Computed values

SevenNet-l3i5 (machine-learned potential) gives Co3PtCu3 (space group R3m) a volume of 12 Å³ per atom.
PBEsol predicts that TiRuAl3 (space group P3m1) has a volume of 17 Å³ per atom.
HSE06 predicts that CaSbO3 (space group C2/m, #12) (on the lattice of BaSbO3) has a computed band gap of 2.1 eV.
PBE0-1/3 predicts that Al2GaInCu4S8 (space group Amm2, #38) (+2% uniaxial strain along [100], other dimensions held) has a computed smallest direct gap of 3.217 eV.
r²SCAN+rVV10 gives PbNa2Br4 (space group C2/m, #12) (remark: doubtful: it includes the strain energy of another functional's geometry) a formation energy of -1.6 eV per atom.
PBEsol predicts that AuLaCaSSe2 (space group Cmcm, #63) (at 2 GPa) has a computed band gap of 1.1 eV.
PBEsol predicts that AlGaY2N4 (space group C2/m, #12) (on the lattice of Y2ScAlN4) has a computed smallest direct gap of 1.563 eV.
PBEsol gives CoNiAgCu (space group Pmm2) (+1% uniaxial strain along [001]) a lattice constant a of 2.562 Å, a lattice constant b of 4.274 Å, a lattice constant c of 4.504 Å, a density of 9.732 g/cm³, a mean distance to the nearest neighbour of 2.510 Å and a shortest distance from Cu to its first shell of neighbours of 2.556 Å.
EAM (force field) predicts that TiCoCu (space group I4mm) (+2.4% biaxial strain in the (001) plane) (remark: doubtful: it relaxed to a cell whose proportions differ from the given one's by over 8%) has an energy relative to the unstrained cell of 3.539 meV/atom and a mean in-plane stress, positive in tension of 1.872 GPa.
SevenNet-l3i5 (machine-learned potential) predicts that ZnCu2MgO4 (space group Pmm2, #25) (Pmm2 order with 33% unlike pairs) has a volume of 11 Å³ per atom.
r²SCAN predicts that ScMn2Al5 (space group I4/mmm) (+1.6% biaxial strain in the (001) plane) has a volume of 16 Å³ per atom.
HSEsol gives LuNb2Al4 (space group I4/mmm) a bulk modulus of 129 GPa.